First-principles data

RhGeF₆ (P1̄, no. 2) | DFT-r2SCAN | theoretical lowest direct bandgap 1.45 eV